First-principles data

| Compound | Space group | Case | Theory | Remark | Surface energy σ [J m-2] |
|---|---|---|---|---|---|
| HfTe | I41md | (107) surface plane | r2SCAN+rVV10 | - | 1.42 |
| Mg13InTe7Se7 | R3 | (10-11) surface plane | r²SCAN | may be polar | 0.46 |
| Ca4Al6O12(O2) | R3m | (21-31) surface plane | r²SCAN | - | 1.42 |
| Zn2BeO3 | Imm2 | (100) surface | r²SCAN | - | 1.04 |
| Na14Cd3Sb4O20 | P-1 | (100) surface plane | r²SCAN | may be polar | 0.83 |
| Ba2RhPd | Cm | (10-1) surface | r²SCAN | - | 0.62 |
| In2GaN3 | Cm | (20-1) surface | r²SCAN | may be polar | 1.81 |
| TiMnAl | Imma | (103) surface | r²SCAN | - | 1.84 |